Simulation summary

Task: estimate the RPBE//r2SCAN+rVV10 result for TiSi$_{2}$(C54)(001), rearranged from the bare surface, at 0.6 adsorbed O per nm² (1.57 nm² surface cell) (remark: a rebuilt layer, which a real surface needn't reach).
Answer: Φ 4.31 eV and modification-induced work function change, ΔΦ 0.01 eV

Task: estimate the rev-vdW-DF2//r2SCAN+rVV10 result for initially bare W(100), after adsorbing 15.0 F per nm² (0.80 nm² cell) (remark: r2SCAN+rVV10 missed its lab check on level shifts; r2SCAN+rVV10's magnetism here may be an artefact).
Answer: Φ 6.49 eV and modification-induced work function change, ΔΦ 1.91 eV

Q: What does r2SCAN give for a free-standing 1.7 nm thick (010) film of HfSi2 [Cmcm] (11 atomic layers, both faces Si-terminated and cut 2.10 Å above the next Hf layer) (remark: this method missed its lab check on elements' work functions)?
A: The work function Φ is 5.36 eV.

Task: estimate the r2SCAN+rVV10 result for initially bare Nb(110), after adsorbing 6.5 Br per nm² (0.92 nm² cell) (remark: this method missed its lab check on level shifts).
Answer: Φ 4.08 eV and modification-induced work function change, ΔΦ -0.61 eV

Task: estimate the r2SCAN on rescaled PBEsol geometries result for a freestanding 1.13-nm-thick (111)-oriented thin film of platinum (Pt) [Fm-3m] (5 layers of atoms, upper face decorated with ordered oxygen adatoms at an areal density of 7.5 nm⁻²) (remark: this method missed its lab check on elements' work functions).
Answer: WF (avg. of top and bottom faces) 5.95 eV

Task: estimate the RPBE on rescaled r2SCAN geometries result for a free-standing 0.42 nm thick (111) film of OsSi [Pm-3m] (5 atomic layers, both faces Si-terminated) (remark: this method missed its lab check on elements' work functions).
Answer: work function Φ 5.14 eV

Task: estimate the rev-vdW-DF2 result for an adlayer of NH2 on Al-terminated Ni2Al3(10-11) (1.21 nm² cell).
Answer: work function Φ at 8.3 nm⁻² 2.42 eV, Bader net charge per adsorbed species (mean) at 8.3/nm² -0.88 e, work function Φ at 9.9 nm⁻² 2.63 eV and Bader net charge per adsorbed species (mean) at 9.9/nm² -0.86 e

Task: estimate the PBEsol on rescaled r2SCAN geometries result for a freestanding [100]-oriented nanowire, 0.77 nm in diameter, of diplatinum silicide (Pt$_{2}$Si) [I4/mmm] (12-atom Pt$_{8}$Si$_{4}$ repeat unit) (remark: this method missed its lab check on elements' work functions).
Answer: work function Φ 4.76 eV

Q: What does RPBE on rescaled r2SCAN geometries give for a freestanding 0.67-nm-thick (100)-oriented thin film of niobium phosphide (NbP) [I4$_{1}$md] (4 layers of atoms, upper face decorated with ordered fluorine adatoms at an areal density of 2.6 nm⁻²) (remark: this method missed its lab check on elements' work functions)?
A: The WF (avg. of top and bottom faces) is 4.50 eV.

Task: estimate the r2SCAN result for a freestanding 0.75-nm-thick (101)-oriented thin film of copper dialuminide (CuAl$_{2}$) [I4/mcm] (12 atomic planes, both surfaces ending in Al 0.34 Å above the adjacent Cu plane as cut, ordered O overlayer adsorbed on the upper surface at a coverage of 4.3 atoms nm⁻²) (remark: this method missed its lab check on elements' work functions).
Answer: WF (avg. of top and bottom faces) 4.54 eV

Q: What does r2SCAN+rVV10 give for initially clean Ru(10-10) after adsorption of 13.1 Br atoms per nm² (0.92 nm² surface cell) (remark: a rebuilt layer, which a real surface needn't reach; r2SCAN+rVV10's magnetism here may be an artefact; this method missed its lab check on level shifts)?
A: The Φ is 6.12 eV and the modification-induced work function change, ΔΦ is 1.26 eV.